Computed values

When LuFe2Si2 (I4/mmm) is calculated with r²SCAN, the maximum local moment m_max is 2.55 Bohr magnetons, the μ_0M is 0.77 T, the magnitude of the spin polarisation P at the Fermi energy is 4 % and the energy of the lowest non-ferromagnetic order relative to the ferromagnetic state is 44 meV per magnetic atom.

When Cs2PoI6 (Fm-3m) is calculated with r2SCAN+rVV10, the crystal density is 5.02 g/cc, the decomposition energy (negative if stable) is -84 meV atom⁻¹ and the cohesive energy per atom is 2.43 eV per atom.

We ran r²SCAN on CrV2O5 (C2/c) and found that its maximum local moment m_max is 2.48 Bohr magnetons and its magnitude of the spin polarisation P at the Fermi energy is 100 %.

When TiGe2 (Cmcm) is calculated with GGA-PBE, the net spin moment is 0.00 μB per atom.